We ran LC-ωPBE-D3(BJ)/SMD//B3LYP-D4 on the aqueous reaction H3PO4 + Zn(OH)(SH)(H2O)2 → Zn(OH)(OP(O)(OH)2)(H2O)2 + H2S (1 M undissociated species in pure water, implicit solvent only) (remark: checked against only a few measurements) and found that its Gibbs energy of reaction at 25 °C is -27.0 kJ/mol. When the aqueous reaction with reactants HF and Si(OH)(GeH3)3 and products SiF(GeH3)3 and H2O (1 M undissociated species in pure water, implicit solvent only) is calculated with r2SCAN-D4/SMD//B3LYP-D4 (remark: checked against only a few measurements; the continuum hydrates HF too weakly), the Gibbs energy of reaction at 25 °C is -32.4 kJ/mol. We ran PBE0-D3(BJ)/SMD//B3LYP-D4 on Si(OH)3(OS(O)2(OH)) + H2O2 → H2SO4 + Si(OH)3(OOH) (in water) (1 M undissociated species in pure water, implicit solvent only) (remark: checked against only a few measurements) and found that its Gibbs energy of reaction at 25 °C is 10.8 kJ/mol. When the aqueous reaction H10F2N4Si4 (SMILES F[Si]1(F)N[SiH2]N[SiH2]N[SiH2]N1) + H2O → SiF2(OH)(NHSiH2NHSiH2NHSiH2NH2) (undissociated molecules at 1 mol/L in pure water, no explicit solvent) is calculated with ωB97M-V/SMD//B3LYP-D4 (remark: checked against only a few measurements), the Gibbs energy of reaction at 25 °C is -18.0 kJ/mol and the electronic energy of reaction is -51.7 kJ/mol. When the aqueous reaction C2H12O4Si4 (SMILES C[Si]1(C)O[SiH2]O[SiH2]O[SiH2]O1) + HF → SiF(CH3)2(OSiH2OSiH2OSiH2OH) (1 M undissociated species in pure water, implicit solvent only) is calculated with PBE0-D3(BJ)/SMD//B3LYP-D4 (remark: checked against only a few measurements; the continuum hydrates HF too weakly), the Gibbs energy of reaction at 25 °C is -6.8 kJ/mol. When the aqueous reaction with reactants Si(CH3)2(NH2)(NHSiH3) and H2O2 and products Si(CH3)2(NH2)(OOH) and SiH3(NH2) (1 M undissociated species in pure water, implicit solvent only) is calculated with r2SCAN-D4/SMD//B3LYP-D4 (remark: checked against only a few measurements), the Gibbs energy of reaction at 25 °C is -33.9 kJ/mol. We ran ωB97M-V/C-PCM//B3LYP-D4 on the aqueous reaction SiF3(Si(GeH3)(SiH3)2) + H2O2 → SiF3(OSi(GeH3)(SiH3)2) + H2O (undissociated molecules at 1 mol/L in pure water, no explicit solvent) (remark: checked against only a few measurements) and found that its Gibbs energy of reaction at 25 °C is -501.1 kJ/mol. We ran ωB97M-V/C-PCM//B3LYP-D4 on the aqueous reaction H2O + C6H16OSi4 (SMILES O[Si]12C[SiH]3C[SiH](C[SiH](C3)C1)C2) → C6H18O2Si4 (SMILES C[SiH]1C[SiH]2C[SiH](C1)C[Si](O)(O)C2) (1 M undissociated species in pure water, implicit solvent only) (remark: checked against only a few measurements) and found that its Gibbs energy of reaction at 25 °C is -65.0 kJ/mol. When the conversion of Sc(OH)2(NHScF2(H2O))(H2O) into Sc(OH)2(NH2)(H2O) and ScF2Cl(H2O) by reaction with HCl in water (1 M undissociated species in pure water, implicit solvent only) is calculated with r2SCAN-D4/SMD//B3LYP-D4 (remark: checked against only a few measurements), the Gibbs energy of reaction at 25 °C is -107.5 kJ/mol. We ran DLPNO-CCSD(T)/CBS//B3LYP-D4 plus ωB97M-V/SMD solvation on the aqueous reaction with reactants CH3C(O)OOH and Si(OH)3(SiH2F) and products CH3COOH and Si(OH)3(OSiH2F) (1 M undissociated species in pure water, implicit solvent only) (remark: checked against only a few measurements) and found that its Gibbs energy of reaction at 25 °C is -594.5 kJ/mol. We ran PBE0-D3(BJ)/SMD//B3LYP-D4 on the aqueous reaction H3PO4 + Al(OH)2(NHAlF2(H2O))(H2O) → P(O)(OH)2(OAlF2(H2O)) + Al(OH)2(NH2)(H2O) (1 M undissociated species in pure water, implicit solvent only) (remark: checked against only a few measurements) and found that its Gibbs energy of reaction at 25 °C is -58.8 kJ/mol. We ran ωB97M-V/C-PCM//B3LYP-D4 on the aqueous reaction H3PO4 + Al(NH2)2(NH3)(NHAl(NH2)2(NH3)) → P(O)(OH)2(OAl(NH2)2(NH3)) + Al(NH2)3(NH3) (1 M undissociated species in pure water, implicit solvent only) (remark: checked against only a few measurements) and found that its Gibbs energy of reaction at 25 °C is -138.7 kJ/mol. We ran PBE0-D3(BJ)/SMD//B3LYP-D4 on the aqueous reaction C2H8O2Si2 (SMILES C[Si]1(C)O[SiH2]O1) + HF → SiF(CH3)2(OSiH2OH) (undissociated molecules at 1 mol/L in pure water, no explicit solvent) (remark: checked against only a few measurements; the continuum hydrates HF too weakly) and found that its Gibbs energy of reaction at 25 °C is -115.9 kJ/mol. When the aqueous reaction with reactants H2O and Si(OH)3(CH2F) and products CH3F and Si(OH)4 (1 M undissociated species in pure water, implicit solvent only) is calculated with LC-ωPBE-D3(BJ)/SMD//B3LYP-D4 (remark: checked against only a few measurements), the Gibbs energy of reaction at 25 °C is -118.7 kJ/mol. We ran r2SCAN-D4/SMD//B3LYP-D4 on the aqueous reaction with reactants H2O2 and GeH(OH)(SiH3)2 and products H2O and GeH(OOH)(SiH3)2 (1 M undissociated species in pure water, implicit solvent only) (remark: checked against only a few measurements) and found that its Gibbs energy of reaction at 25 °C is 2.2 kJ/mol. We ran r2SCAN-D4/SMD//B3LYP-D4 on the aqueous reaction Si(CH3)2(OSiH3)(C(CH3)3) + HF → SiF(CH3)2(C(CH3)3) + SiH3(OH) (undissociated molecules at 1 mol/L in pure water, no explicit solvent) (remark: checked against only a few measurements; the continuum hydrates HF too weakly) and found that its Gibbs energy of reaction at 25 °C is -39.7 kJ/mol. We ran PBE0-D3(BJ)/SMD//B3LYP-D4 on the aqueous reaction H2O2 + Al(OH)2(OAlCl2(H2O))(H2O) → AlCl2(OOH)(H2O) + Al(OH)3(H2O) (undissociated molecules at 1 mol/L in pure water, no explicit solvent) (remark: checked against only a few measurements) and found that its Gibbs energy of reaction at 25 °C is 65.0 kJ/mol. When the aqueous-phase reaction between H2O and Sn(OH)3(OSnF2(OH)) producing SnF2(OH)2 and Sn(OH)4 (1 M undissociated species in pure water, implicit solvent only) is calculated with LC-ωPBE-D3(BJ)/SMD//B3LYP-D4 (remark: checked against only a few measurements), the Gibbs energy of reaction at 25 °C is -13.9 kJ/mol. When the aqueous reaction with reactants SiF3(CH2Cl) and H2O and products CH3Cl and SiF3(OH) (1 M undissociated species in pure water, implicit solvent only) is calculated with r2SCAN-D4/SMD//B3LYP-D4 (remark: checked against only a few measurements), the Gibbs energy of reaction at 25 °C is -115.2 kJ/mol. We ran LC-ωPBE-D3(BJ)/SMD//B3LYP-D4 on the aqueous reaction with reactants Cl2 and Si(OH)2(SiH3)2 and products SiCl(OH)2(SiH3) and SiH3Cl (1 M undissociated species in pure water, implicit solvent only) (remark: checked against only a few measurements) and found that its Gibbs energy of reaction at 25 °C is -391.1 kJ/mol. We ran LC-ωPBE-D3(BJ)/SMD//B3LYP-D4 on the aqueous reaction HOCl + H16OSi10 (SMILES O[Si]12[SiH2][SiH]3[SiH2][SiH]([SiH2][SiH]([SiH2]3)[SiH2]1)[SiH2]2) → HCl + H16O2Si10 (SMILES O[Si]12O[SiH2][SiH]3[SiH2][SiH]([SiH2][SiH]([SiH2]3)[SiH2]1)[SiH2]2) (1 M undissociated species in pure water, implicit solvent only) (remark: checked against only a few measurements) and found that its Gibbs energy of reaction at 25 °C is -407.3 kJ/mol. We ran DLPNO-CCSD(T)/CBS//B3LYP-D4 plus ωB97M-V/SMD solvation on the aqueous-phase reaction between HCl and Mo(O)2(OH)(NHMo(O)2(OH)) producing Mo(O)2(OH)(NH2) and Mo(O)2Cl(OH) (1 M undissociated species in pure water, implicit solvent only) (remark: checked against only a few measurements) and found that its Gibbs energy of reaction at 25 °C is -91.7 kJ/mol. We ran ωB97M-V/C-PCM//B3LYP-D4 on the conversion of In(OH)2(NHInF2(H2O))(H2O) into InF2(OOH)(H2O) and In(OH)2(NH2)(H2O) by reaction with H2O2 in water (1 M undissociated species in pure water, implicit solvent only) (remark: checked against only a few measurements) and found that its Gibbs energy of reaction at 25 °C is 30.2 kJ/mol. We ran ωB97M-V/SMD//B3LYP-D4 on the aqueous reaction with reactants HF and SiF3(CH2Cl) and products CH3Cl and SiF4 (1 M undissociated species in pure water, implicit solvent only) (remark: checked against only a few measurements; the continuum hydrates HF too weakly) and found that its Gibbs energy of reaction at 25 °C is -122.6 kJ/mol and its electronic energy of reaction is -120.0 kJ/mol.